DFT results

r²SCAN run on (102)-oriented NbZr2C3 surface (Pnma) finished: γ_surf = 1.9 J m-2
r²SCAN run on (111)-oriented Ir2Sc2O7 surface (Fd-3m) finished: γ_surf = 1.4 J m-2